DFT results

Q: What does rVV10 give for a 2D sheet of Fe2AsI (uniaxially strained in-plane by -0.5%, normal to a shortest lattice vector) (remark: doubtful)?
A: The work function φ is 5.25 eV.

Q: What does DFT-PBEsol give for a sheet of Sn2WCrS8 (+3% biaxial strain in its plane) (remark: doubtful)?
A: The work function φ is 3.96 eV.

Q: What does DFT-PBE give for a 2D sheet of KGaSSe (remark: doubtful)?
A: The work function φ is 7.17 eV.

Task: estimate the DFT-PBEsol result for a 2D sheet of MoVS4.
Answer: work function φ 5.39 eV

Q: What does DFT-PBE give for a sheet of VNBr (remark: doubtful)?
A: The work function φ is 5.32 eV.

Task: estimate the DFT-PBEsol result for a 2D sheet of CoBr2.
Answer: work function φ 5.73 eV

Task: estimate the DFT (LDA) result for a 2D sheet of SnZrSe2Te2 (remark: doubtful).
Answer: work function φ 5.49 eV

Q: What does DFT-PBEsol give for a 2D sheet of HfTe2?
A: The work function φ is 4.75 eV.